First-principles data

NiRbCl3 [P63/mmc, No. 194] ((0001) biaxial strain, ε = -3%) was studied in hybrid DFT (HSE06), where its magnetic moment equals 0.40 μ_B/atom.

Within DFT (r2SCAN), NiPtFe [P3m1, No. 156] ((0001) biaxial strain, ε = +1%) is found to have a magnetic moment of 1.33 μ_B/atom.